- Hf$_{3}$N$_{7}$Zr$_{4}$ in R3, substitutional Cl impurity at the N site (site 2 of 3), 1 of 14 replaced: SCAN density of states within about 0.4 eV of the Fermi energy 0.331 states/eV per atom
- RuRh2Co2 in P3m1, Au substituting for Co (next to 9 Co and 3 Rh), 25% Au: AM05 density of states within about 0.4 eV of the Fermi energy 1.255 states/eV per atom, spin polarization P close to the Fermi level -9.48 %, net spin magnetisation per cell 4.793 μB, largest atomic spin magnetic moment 1.719 μB
- H3OBr in R3m, sheet, 1 layer: DFT (LDA) (remark: doubtful) valence band maximum below the vacuum level 7.86 eV
- ordered Ba$_{0.5}$Ca$_{0.5}$ZnSn in P-3m1: r2SCAN+SOC density of states within about 0.4 eV of the Fermi energy 0.201 states/eV per atom
- FeNb$_{6}$Sn$_{2}$ in P31m, substitutional Ga impurity at the Sn site, 1 of 6 replaced: PBEsol+DMFT max. long-lived d moment (PM state) 0.183 μB, largest unscreened (instantaneous) d-shell local moment 1.790 μB
- Cu$_{2}$Ge in P4/nmm: DFT (r2SCAN) unit-cell edge length a 3.697 Å, cell length c 5.953 Å
- ordered CdS$_{0.25}$Te$_{0.75}$ in R3m, neutral Cd vacancy defect (site 3 of 4), 32-atom host supercell, chemical potentials taken from the elemental phases: DFT (PBEsol) E$_{f}$ 2.68 eV
- CHf$_{2}$N in R3m, substitutional Si impurity at the C site, 1 of 7 replaced: optB86b-vdW (remark: doubtful: it includes the strain energy of another functional's geometry) ΔE$_{sub}$ 2.11 eV
- Pb4F7I in Cmcm, neutral I-on-Pb antisite (8-fold site), 24-atom cell: DFT (PBEsol) (remark: doubtful: the cell's symmetry or starting geometry may have kept it from a lower structure) net spin magnetisation per cell 3 μB, largest atomic spin magnetic moment 1.462 μB
- L12 Ni$_{3}$Pt, substitutional Mo impurity at the Pt site, 1 of 8 replaced: DFT (r2SCAN) density of states within about 0.4 eV of the Fermi energy 1.162 states/eV per atom, spin polarization P close to the Fermi level -56.00 %, net spin magnetisation per cell 18.9 μB, largest atomic spin magnetic moment 0.837 μB
- CrF$_{3}$O in P4$_{1}$, neutral F vacancy defect (site 2 of 3), 40-atom supercell: hybrid DFT (HSE06) calculated largest spacing between adjacent energy levels near the Fermi level 2.606 eV, calculated HOMO-LUMO energy gap ΔE$_{HL}$ 2.606 eV, net spin magnetisation per cell 9 μB
- Cr$_{5}$Ir (110) surface in P4/mmm, 8.0 Å thick layer: SOGGA (remark: doubtful) density of states within about 0.2 eV of the Fermi energy 1.177 states/eV per atom, spin polarization P close to the Fermi level 20.62 %, largest atomic spin magnetic moment 1.700 μB